r2SCAN meta-GGA run on Li3BaZn2 (P-3m1) finished: density = 3.39 g/cm³, cohesive energy = 1.71 eV/atom, states at Fermi level = 0.471 per eV per atom
r2SCAN meta-GGA run on Mg3Ag12Cd3Al2 (R32) finished: density = 8.10 g/cm³, energy above competing phases = 35 meV/atom, cohesive energy = 2.58 eV/atom, states at Fermi level = 0.20 per eV per atom
r2SCAN meta-GGA run on rock-salt NbC finished: density = 7.74 g/cm³, energy above competing phases = 5 meV/atom, cohesive energy = 7.66 eV/atom, states at Fermi level = 0.35 per eV per atom; vs experiment: density 7.82 g/cm³ (face-centred cubic), cohesive energy 8.31 eV per atom (NaCl type)
r2SCAN+rVV10 run on Sn3(PO4)F3 (R3) finished: density = 4.63 g/cm³, energy above competing phases = -9 meV/atom, cohesive energy = 4.75 eV/atom
r2SCAN meta-GGA run on LiCu2Zn3 (P-3m1) finished: density = 7.25 g/cm³, energy above competing phases = 0 meV/atom, cohesive energy = 2.45 eV/atom, states at Fermi level = 0.22 per eV per atom
vdW-DF-cx run on tetragonal SiS2 (I-42d) finished: density = 2.38 g/cm³, energy above competing phases = -411 meV/atom; vs experiment: SiS2 (orthorhombic, Ibam): density 2.02 g/cm³
DFT (PBEsol) run on Ca2AcHF6 (Imm2) finished: density = 5.35 g/cm³
r2SCAN+U+rVV10 run on RbVBr3 (P63/mmc) finished: density = 4.22 g/cm³, energy above competing phases = -30 meV/atom
r2SCAN+rVV10 run on Ca3AlSb3 (Pnma) finished: density = 4.15 g/cm³, energy above competing phases = -12 meV/atom, cohesive energy = 3.70 eV/atom; vs experiment: density 4.14 g/cm³ (orthorhombic, calculated from X-ray cell)
r2SCAN meta-GGA run on Li4FeSb2 (P4/nmm) finished: density = 4.13 g/cm³, energy above competing phases = 85 meV/atom, cohesive energy = 2.78 eV/atom
r2SCAN meta-GGA run on NaZn2AlO4 (I-42m) finished: density = 4.33 g/cm³, energy above competing phases = 42 meV/atom, cohesive energy = 4.56 eV/atom
r2SCAN+rVV10 run on Ra3GeO (Pnma) finished: density = 7.57 g/cm³, energy above competing phases = -25 meV/atom, cohesive energy = 3.75 eV/atom
r2SCAN+rVV10 run on Ba2CaCl6 (P-62m) finished: density = 3.71 g/cm³, energy above competing phases = 15 meV/atom, cohesive energy = 4.56 eV/atom
r2SCAN+rVV10 run on CdSnGeS4 (I-4) finished: density = 4.44 g/cm³, energy above competing phases = 74 meV/atom, cohesive energy = 3.50 eV/atom
r2SCAN+rVV10 run on Hg2GeSe4 (Pmn21) finished: density = 6.89 g/cm³, cohesive energy = 2.61 eV/atom; vs experiment: Hg2GeSe4 (low-temperature tetragonal, I-4): density 7.223 g/cm³ (298 K, calculated from lattice parameters, X-ray)
r2SCAN meta-GGA run on AgAlGe (Ima2) finished: density = 6.42 g/cm³, energy above competing phases = 281 meV/atom, cohesive energy = 3.19 eV/atom, states at Fermi level = 0.38 per eV per atom
r2SCAN meta-GGA run on ZrGeH (Cmcm) finished: density = 6.76 g/cm³, energy above competing phases = 157 meV/atom, cohesive energy = 4.44 eV/atom, states at Fermi level = 0.39 per eV per atom
DFT (PBE) run on MoMn2B4 (Immm) finished: density = 6.94 g/cm³, energy above competing phases = 5 meV/atom, cohesive energy = 6.05 eV/atom, states at Fermi level = 0.31 per eV per atom
r2SCAN+rVV10 run on BaF6 (I41/amd) finished: density = 3.54 g/cm³, cohesive energy = 2.84 eV/atom
r2SCAN meta-GGA run on Cu2HgSnS4 (I-42m) finished: density = 5.59 g/cm³, energy above competing phases = 4 meV/atom, cohesive energy = 3.30 eV/atom, states at Fermi level = 0.00 per eV per atom; vs experiment: density 5.56 g/cm³ (tetragonal)
r2SCAN+D4 run on Ti2N2IBr (P21/m) finished: density = 4.58 g/cm³, energy above competing phases = 5 meV/atom
r2SCAN meta-GGA run on YH3 (Pm-3n) finished: density = 4.35 g/cm³, cohesive energy = 3.43 eV/atom; vs experiment: YH3 (hexagonal close-packed): density 3.946 g/cm³ (X-ray density)
r2SCAN+rVV10 run on Sr3SnS4 (R3m) finished: density = 3.92 g/cm³, energy above competing phases = 6 meV/atom, cohesive energy = 4.70 eV/atom
r2SCAN meta-GGA run on ThHf(CN2)N2 (Cmcm) finished: density = 8.34 g/cm³, energy above competing phases = 55 meV/atom, cohesive energy = 6.91 eV/atom
r2SCAN meta-GGA run on ScZr2Sn (P4/mmm) finished: density = 6.46 g/cm³, energy above competing phases = 72 meV/atom, cohesive energy = 5.06 eV/atom, states at Fermi level = 1.25 per eV per atom
r2SCAN+rVV10 run on PdGeO3 (Pmma) finished: density = 6.09 g/cm³, energy above competing phases = 174 meV/atom, cohesive energy = 4.62 eV/atom
r2SCAN meta-GGA run on Rh2TlP2 (I4/mmm) finished: density = 7.84 g/cm³, cohesive energy = 4.50 eV/atom, states at Fermi level = 0.326 per eV per atom
r2SCAN meta-GGA run on Al4CO4 (I-4) finished: density = 2.91 g/cm³, energy above competing phases = 73 meV/atom, cohesive energy = 6.14 eV/atom
r2SCAN+rVV10 run on Li5Al6H5 (I4/mmm) finished: density = 1.85 g/cm³, energy above competing phases = 73 meV/atom, cohesive energy = 2.87 eV/atom, states at Fermi level = 0.16 per eV per atom
r2SCAN meta-GGA run on Ra10V6O25 (P-6) finished: density = 6.14 g/cm³, energy above competing phases = 25 meV/atom, cohesive energy = 5.80 eV/atom
r2SCAN meta-GGA run on Zr2RuRhSb2 (P-4m2) finished: density = 8.33 g/cm³, energy above competing phases = 31 meV/atom, cohesive energy = 5.60 eV/atom, states at Fermi level = 0.90 per eV per atom
DFT (PBEsol) run on Th2IrGe2 (C2/m) finished: density = 12.04 g/cm³, states at Fermi level = 0.64 per eV per atom